DFT results

1. rhombohedral Nb3TiC4 [R-3m]: r2SCAN ΔE_f -0.74 eV atom⁻¹
2. tetragonal Zn2SiTe4 [I-4]: DD-r2SCANH with spin-orbit coupling computed bandgap energy 1.49 eV
3. (113) monoclinic RuNb3Ta6 surface [P21/m]: r2SCAN E_vac − E_F 4.66 eV
4. hexagonal Ni6ScGe4 [P-6m2]: r2SCAN cell volume per atom 13.1 Å³/atom
5. monoclinic LiLaC2N4 [P21/m]: HSE06 computed bandgap energy 4.28 eV
6. RbAu3Ga2 [Pnma], (310) surface: r2SCAN E_vac − E_F 3.62 eV
7. tetragonal HfBa2S4 [I4/mmm], gap: G0W0, wavelength: 589, thickness: 500: r2SCAN with independent particles and G0W0's gap difference in optical absorption threshold between polarizations 0.94 eV, abs. coeff. (589 nm) 0.00 per μm, maximum theoretical power conversion efficiency (PCE) of a solar absorber layer 500 nm thick 10.8 %, independent-particle electronic dielectric constant 5.67
8. orthorhombic VNiTe2 [Pmna]: r2SCAN+rVV10 ΔE_f -0.40 eV atom⁻¹
9. LiScSiO4 [Pnma]: r2SCAN+rVV10 computed direct band gap 5.29 eV
10. cubic Hf3MgN4 [Pm-3m]: r2SCAN, quasi-harmonic to first order direction-averaged linear expansion coefficient α_L(300 K) computed with the r2SCAN functional 6.4 ppm/K, mean linear CTE (300–1000 K, r2SCAN) 7.6 ppm/K, mode-averaged Grüneisen parameter at room temperature calculated with the r²SCAN functional 1.70, (∂P/∂T)_V at room temperature (r2SCAN) 4.85 MPa/K
11. tetragonal Ir2Hf2La [I4/mmm]: r2SCAN compression modulus 138 GPa
12. orthorhombic PtCd24Hg7Te32 [Cmm2]: r2SCAN+rVV10 net spin moment 0.00 Bohr magnetons per atom